Simulation summary

formula & symmetry & method & V/N [Å^3/atom] \\
\hline
PbRhH$_2$F$_8$ & C2/m & r²SCAN+rVV10 & 13 \\